Simulation summary

## Ga₂B₄N₅As in Cm
rVV10 results
volume: 13.4 Å3/atom